Calculated properties

Calculations on orthorhombic lanthanum rhodium germanide (La3Rh4Ge4) (Immm, orthorhombic) with DFT (PBEsol) yield a rise of the highest Raman-active line for 1% of linear compression of 15.3 cm⁻¹.
With r2SCAN, for the best-conducting or the mean polarisation, we obtain for orthorhombic hafnium molybdenum germanide (HfMoGe) (Pnma, orthorhombic) (remark: above a zero of ε1 at 1.35 eV that is too damped to count) an energy of the lowest plasmon for the best-conducting or the mean polarisation of 20.21 eV.
With r2SCAN+U, we obtain for rhombohedral cadmium nickel fluoride (CdNiF6) (R-3, rhombohedral) a volume of 12.2 Å³ per atom.
Calculations on the (0001) surface of BiTe (P-3m1) with DFT (PBEsol) yield a work function of 4.61 eV.